DFT results

r2SCAN+rVV10 run on α-cristobalite SiO2(101) with 4.9 single silanols per nm², Ga atom (in C12H31GaN3; bonded to 3 N, and to O of the surface) of reacted Ga(NEt2)3 (turned into C12H31GaN3 (with H from the slab, on O)), coverage 0.61 per nm² (remark: other products may be lower) finished: d_min(Ga–N) = 1.84 Å, length of the longest gallium–nitrogen bond = 2.10 Å, gallium–oxygen bond distance to the surface = 1.84 Å, vertical distance above the highest heavy atom of the adsorbate-free surface = 1.7 Å
r2SCAN+rVV10 run on bare (10-10) face of GaN, surface Ga atom (bonded to 3 N, and to I of the adsorbate; 0.2 Å below the adsorbate-free surface's top heavy atom; one of 2 alike) beside intact adsorbed SiH2I2, adsorption density 1.01 nm⁻² (remark: at best metastable, as a reacted form is lower) finished: d_min(Ga–N) = 1.83 Å, length of the longest gallium–nitrogen bond = 1.91 Å, surface–adsorbate Ga–I bond length = 3.00 Å